Simulation summary

Within r2SCAN meta-GGA, SrF2 (strontium fluoride) [Fm-3m] (cubic fluorite phase, [100] tensile loading, zero lateral and shear stresses) is found to have an interatomic distance for the most elongated F–F neighbor pair under 12.5% tensile strain of 3.256 Å and an interatomic distance for the most elongated F–F neighbor pair under 15% tensile strain of 3.328 Å.